Computed values

Task: estimate the DD-RSH-CAM result for a Co interstitial in rhombohedral Bi2Te3 (remark: this charge state isn't settled).
Answer: nearest-neighbour Co–Te distance, charge state +2 2.62 angstrom